Formula & System & Theory & Remark & Thermodynamic threshold (T = 0 K) [eV] \\
\hline
gas-phase ion-pair formation e⁻ + SbCl2(NEtMe) → SbCl(NEtMe)⁺ + Cl⁻ + e⁻ & - & B2GP-PLYP-D3(BJ)//ωB97X-D3(BJ) & not checked against measurements & 6.56 \\
gas-phase dissociative ionization e⁻ + CoCp(vtms) → CoCp + SiMe3(vinyl)⁺ + 2 e⁻ & vtms: vinyltrimethylsilane & ωB97M-V//ωB97X-D3(BJ) & not checked against measurements & 10.95 \\
gas-phase dissociative ionization e⁻ + SiCl3(hmds) → SiCl2(hmds)⁺ (rearranged) + Cl + 2 e⁻ & hmds: bis(trimethylsilyl)amido & PBE0-D3(BJ)//ωB97X-D3(BJ) & not checked against measurements & 10.04 \\
gas-phase dissociative ionization e⁻ + V(tBu)Cl3 → V(tBu)Cl2⁺ + Cl + 2 e⁻ & - & PBE0-D3(BJ)//ωB97X-D3(BJ) & not checked against measurements & 11.22 \\
gas-phase dissociative ionization e⁻ + ScCl2(NHtBu) → ScCl2 + NHtBu⁺ (rearranged) + 2 e⁻ & - & r2SCAN-D4//ωB97X-D3(BJ) & not checked against measurements & 9.16 \\
gas-phase dissociative ionization e⁻ + SiCl3(iPr-amd) → SiCl2(iPr-amd)⁺ + Cl + 2 e⁻ & iPr-amd: N,N'-diisopropylacetamidinato & B2GP-PLYP-D3(BJ)//ωB97X-D3(BJ) & not checked against measurements & 9.00 \\
the gas-phase ion-pair formation e⁻ + LaCl2(OiPr) → LaCl(OiPr)⁺ + Cl⁻ + e⁻ & - & CCSD(T)//ωB97X-D3(BJ) & not checked against measurements & 6.96 \\
gas-phase dissociative ionization e⁻ + BCl2(iPr-amd) → BCl2 + iPr-amd⁺ (rearranged) + 2 e⁻ & iPr-amd: N,N'-diisopropylacetamidinato & B2GP-PLYP-D3(BJ)//ωB97X-D3(BJ) & not checked against measurements & 10.86 \\
gas-phase dissociative electron attachment e⁻ + Co(EtCp)F → CoF⁻ + EtCp & - & PBE0-D3(BJ)//ωB97X-D3(BJ) & not checked against measurements & 2.02 \\
gas-phase dissociative ionization e⁻ + Hf(NHtBu)(OMe)3 → Hf(NHtBu)(OMe)2⁺ (rearranged) + OCH3 + 2 e⁻ & - & ωB97M-V//ωB97X-D3(BJ) & not checked against measurements & 10.63 \\
gas-phase dissociative ionization e⁻ + WO2(NEt2)2 → WO(NEt2)2⁺ + O + 2 e⁻ & - & r2SCAN-D4//ωB97X-D3(BJ) & not checked against measurements & 13.35 \\
gas-phase dissociative electron attachment e⁻ + MgCp(vinyl) → Mg(vinyl) + Cp⁻ & - & CCSD(T)//ωB97X-D3(BJ) & not checked against measurements & 1.92 \\
gas-phase dissociative ionization e⁻ + MnCp(CO)2(CNMe) → Mn(CO)2(CNMe)⁺ + Cp + 2 e⁻ & CNMe: methyl isocyanide & B2GP-PLYP-D3(BJ)//ωB97X-D3(BJ) & this method's mean absolute error is over its lab check's limit; the double hybrid and the other functionals disagree & 11.67 \\
gas-phase ion-pair formation e⁻ + MoCl5(OSiMe3) → MoCl5⁻ + OSiMe3⁺ (rearranged) + e⁻ & - & ωB97M-V//ωB97X-D3(BJ) & not checked against measurements; far from the other functionals & 3.86 \\
gas-phase dipolar dissociation e⁻ + Cr(C$_{2}$H$_{4}$)(CO)$_{5}$ → Cr(CO)$_{5}$⁻ + C$_{2}$H$_{4}$⁺ + e⁻ & - & PBE0-D3(BJ)//ωB97X-D3(BJ) & not checked against measurements & 9.17 \\
gas-phase dissociative electron attachment e⁻ + SeMe(tBu) → SeMe⁻ + tBu & - & B2GP-PLYP-D3(BJ)//ωB97X-D3(BJ) & not checked against measurements & 0.79 \\
gas-phase dissociative ionization e⁻ + InMe(OSiMe3) → In(OSiMe3)⁺ + CH3 + 2 e⁻ & - & CCSD(T)//ωB97X-D3(BJ) & not checked against measurements & 9.07 \\
gas-phase dissociative electron attachment e⁻ + SeMePh → SePh + CH3⁻ & - & B2GP-PLYP-D3(BJ)//ωB97X-D3(BJ) & not checked against measurements & 2.53 \\
electron-induced loss of a singly charged chlorine cation from gas-phase MoCl$_{5}$(NiPr$_{2}$) leaving neutral MoCl$_{4}$(NiPr$_{2}$) and 2 free electrons & - & r2SCAN-D4//ωB97X-D3(BJ) & not checked against measurements & 14.29 \\
gas-phase CO⁺ formation via e⁻ + Cr(CO)$_{4}$(PF$_{3}$) → Cr(CO)$_{3}$(PF$_{3}$) + CO⁺ + 2e⁻ & - & ωB97M-V//ωB97X-D3(BJ) & not checked against measurements & 15.82 \\
gas-phase dissociative ionization e⁻ + AsH(NEtMe)2 → As(NEtMe)2 + H⁺ + 2 e⁻ & - & CCSD(T)//ωB97X-D3(BJ) & not checked against measurements & 16.51 \\
gas-phase dissociative electron attachment e⁻ + SnCl3(SMe) → SnCl2(SMe) + Cl⁻ & - & CCSD(T)//ωB97X-D3(BJ) & not checked against measurements & 0.08 \\
gas-phase dissociative electron attachment e⁻ + YCl2(OtBu) → YCl(OtBu) + Cl⁻ & - & CCSD(T)//ωB97X-D3(BJ) & not checked against measurements & 1.77 \\
the gas-phase dissociative ionization e⁻ + La(allyl)3 → La(allyl)2 + allyl⁺ + 2 e⁻ & - & B2GP-PLYP-D3(BJ)//ωB97X-D3(BJ) & not checked against measurements & 11.09 \\
gas-phase ion-pair formation e⁻ + GaH(NMe2) → GaH⁻ + NMe2⁺ (rearranged) + e⁻ & - & r2SCAN-D4//ωB97X-D3(BJ) & not checked against measurements & 7.38 \\
the gas-phase ion-pair formation e⁻ + SbH2(NMe2) → SbH2⁻ + NMe2⁺ (rearranged) + e⁻ & - & CCSD(T)//ωB97X-D3(BJ) & not checked against measurements & 6.48 \\
gas-phase dissociative ionization e⁻ + CrO2(OiPr)2 → CrO2(OiPr) + OiPr⁺ (rearranged) + 2 e⁻ & - & r2SCAN-D4//ωB97X-D3(BJ) & not checked against measurements; the double hybrid and the other functionals disagree & 9.15 \\
the gas-phase dissociative electron attachment e⁻ + SbMe2(NHtBu) → SbMe(NHtBu)⁻ + CH3 & - & r2SCAN-D4//ωB97X-D3(BJ) & not checked against measurements & 1.36 \\
gas-phase dissociative electron attachment e⁻ + SeH(NHtBu) → Se(NHtBu)⁻ + H & - & CCSD(T)//ωB97X-D3(BJ) & not checked against measurements & 1.30 \\
gas-phase ion-pair formation e⁻ + SiH2(NMe2)2 → SiH2(NMe2)⁻ + NMe2⁺ (rearranged) + e⁻ & - & B2GP-PLYP-D3(BJ)//ωB97X-D3(BJ) & not checked against measurements & 8.69 \\
gas-phase dissociative electron attachment e⁻ + SiMe3(iBu) → SiMe3 + iBu⁻ & - & CCSD(T)//ωB97X-D3(BJ) & not checked against measurements & 3.71 \\
gas-phase dissociative electron attachment e⁻ + MgPhCl → MgCl⁻ + Ph & - & B2GP-PLYP-D3(BJ)//ωB97X-D3(BJ) & not checked against measurements & 1.63 \\